formula	symmetry	system	method	remark	result	lab value
AuKCsAs	Ama2	in the unit cell of RbKAuAs	HSEsol+SOC	-	lowest optical phonon at the zone centre (negative if imaginary) 46.95 cm⁻¹	-
AlB2-type ScB2	P6/mmm	+3% uniaxial strain along [0001], other dimensions held	SevenNet-0 (machine-learned potential)	-	lowest optical phonon at the zone centre (negative if imaginary) 293.1 cm⁻¹	-
ZnBeGe₂N₄	I4̄	-	DFT-PBEsol	-	lowest optical phonon at the zone centre (negative if imaginary) 196.9 cm⁻¹; mean lattice thermal conductivity at 300 K 50.03 W/(m K); lattice thermal conductivity across the c axis at 300 K 47.31 W/(m K); lattice thermal conductivity along the c axis at 300 K 55.49 W/(m K); mean lattice thermal conductivity at 300 K with a single isotope of each element 59.25 W/(m K)	-
Zr₂HfBa₃O₉	P3̄m1	+3.38% shear deformation between [0001] and [112̄0]	DFT-HSE06	-	lowest optical phonon at the zone centre (negative if imaginary) 83.19 cm⁻¹	-
ordered ZnS₀.₂₅Se₀.₇₅	P3m1	-	DFT-r2SCAN	-	lowest optical phonon at the zone centre (negative if imaginary) 44.88 cm⁻¹; mean electronic relative permittivity 6.067; long-wavelength refractive index (mean over directions) 2.463	-
HgN₂	C2/m	-	DFT-PBEsol	-	lowest optical phonon at the zone centre (negative if imaginary) -43.65 cm⁻¹	-
BaNi2Si2N	I4/mmm	-	DFT-HSE06	-	lowest optical phonon at the zone centre (negative if imaginary) 138.8 cm⁻¹	-
AuCuTlRbI₄	C2	-1% [100] uniaxial strain	DFT-PBEsol	-	lowest optical phonon at the zone centre (negative if imaginary) 19.70 cm⁻¹	-
AlGaVTi	Pmmm	-	DFT-PBEsol	-	lowest optical phonon at the zone centre (negative if imaginary) 185.4 cm⁻¹	-
hexagonal gadolinium sesquioxide	-	+1.12% shear deformation between [11̄00] and [0001]	MACE-MPA-0 (machine-learned potential)	-	lowest optical phonon at the zone centre (negative if imaginary) 90.85 cm⁻¹	-
Ir₃Ti₂La	P4/mmm	-	DFT-r2SCAN	-	lowest optical phonon at the zone centre (negative if imaginary) 70.85 cm⁻¹	-
GeGa2Te4	R-3m	-	DFT (LDA)	-	lowest optical phonon at the zone centre (negative if imaginary) -38.57 cm⁻¹	-
monoclinic barium carbonate	P2₁/m	at 4 GPa	DFT-PBEsol	doubtful: it relaxed to a cell whose proportions differ from the given one's by over 8%	lowest optical phonon at the zone centre (negative if imaginary) 58.76 cm⁻¹; mean electronic relative permittivity 3.052; long-wavelength refractive index (mean over directions) 1.747	BaCO3 (Pnma) at ambient pressure: refractive index 1.6 (pigment)
Hg₆S₂Te₃Se	Cm	-	Stillinger-Weber (force field)	-	lowest optical phonon at the zone centre (negative if imaginary) 34.03 cm⁻¹	-
Mg3SnSe4	P4/mmm	on the lattice of Mg3SnS4	DFT-r2SCAN	-	lowest optical phonon at the zone centre (negative if imaginary) 50.85 cm⁻¹	-
Fe3Ge	Pm-3m	-	DFT-HSE06	-	lowest optical phonon at the zone centre (negative if imaginary) 194.9 cm⁻¹	-
PtMo	P6̄m2	in the unit cell of MoRu	DFT-PBEsol	-	lowest optical phonon at the zone centre (negative if imaginary) 164.2 cm⁻¹; resistivity from phonons at 300 K (in the basal plane) 7.627 μΩ cm; resistivity from phonons at 300 K (along c) 9.841 μΩ cm; electron-phonon coupling constant λ 0.477; electrons' mean free path at 300 K 8.983 nm	-
In₄ScLuS₈	C2/m	biaxially strained by -3% in the (010) plane	PET-OMAD-S (machine-learned potential)	-	lowest optical phonon at the zone centre (negative if imaginary) 35.87 cm⁻¹	-
Al₅P₃Bi₂	R3m	-	DFT-PBEsol	-	lowest optical phonon at the zone centre (negative if imaginary) 25.17 cm⁻¹	-
ordered Hg₀.₅Mg₀.₅Se	Pmc2₁	biaxially strained by +1.2% in the (001) plane	PET-OMAD-S+D3(BJ) (machine-learned potential)	-	lowest optical phonon at the zone centre (negative if imaginary) 10.53 cm⁻¹	-
Zr₂N	I4₁/amd	-	rev-vdW-DF2	-	lowest optical phonon at the zone centre (negative if imaginary) 157.2 cm⁻¹	-
ZrSeTe	P63mc	-	r²SCAN+D3(BJ)	-	lowest optical phonon at the zone centre (negative if imaginary) 16.56 cm⁻¹	-
cubic antiperovskite Ca3GeO	Pm-3m	-	SOGGA11	doubtful	lowest optical phonon at the zone centre (negative if imaginary) 107.7 cm⁻¹	-
ScBrI₂	C2/m	at 6 GPa	MACE-MPA-0+D3(BJ) (machine-learned potential)	-	lowest optical phonon at the zone centre (negative if imaginary) 35.72 cm⁻¹	-
CdRuPdIn	F-43m	-	DFT-HSE06	-	lowest optical phonon at the zone centre (negative if imaginary) 149.7 cm⁻¹	-
ordered Sc₀.₅Al₀.₅N	P3m1	at 2.5 GPa	DFT-r2SCAN	-	lowest optical phonon at the zone centre (negative if imaginary) 212.7 cm⁻¹; mean lattice thermal conductivity at 300 K 75.74 W/(m K); lattice thermal conductivity across the c axis at 300 K 82.93 W/(m K); lattice thermal conductivity along the c axis at 300 K 61.36 W/(m K); mean lattice thermal conductivity at 300 K with a single isotope of each element 75.78 W/(m K)	-
Al₂Cu₂Ag	P3m1	-	PET-MAD-S 1.6 (machine-learned potential)	-	lowest optical phonon at the zone centre (negative if imaginary) 97.19 cm⁻¹	-
MgCu2SnSeTe3	Cm	-	PET-MAD-S 1.6+D3(BJ) (machine-learned potential)	-	lowest optical phonon at the zone centre (negative if imaginary) 50.96 cm⁻¹	-
AuLi₄NI₂	Immm	-	PET-MAD-S 1.6 (machine-learned potential)	-	lowest optical phonon at the zone centre (negative if imaginary) -57.66 cm⁻¹	-
YMg₃	Pm3̄m	-	DFT-r2SCAN	-	lowest optical phonon at the zone centre (negative if imaginary) 160.8 cm⁻¹	-
dicobalt silicide	Fm3̄m	in the unit cell of Ir₂Si	DFT (LDA)	-	lowest optical phonon at the zone centre (negative if imaginary) 145.0 cm⁻¹	-
Ag₃Ti	P6₃/mmc	+2% biaxial (0001) strain at constant perpendicular cell length	DFT-r2SCAN	doubtful	lowest optical phonon at the zone centre (negative if imaginary) -166.8 cm⁻¹	-